In3TiCu2O6 (C2/m) by HSE (remark: doubtful) -> spin polarisation near the Fermi level -0.46 %
Eu₂MgZnAl₆ (#21), +3% biaxial strain parallel to (100), zero out-of-plane strain by r²SCAN -> spin polarisation near the Fermi level 51.48 %, largest spin moment on one atom 6.919 μB, energy relative to the unstrained cell 16.77 meV/atom, mean in-plane stress, positive in tension 3.901 GPa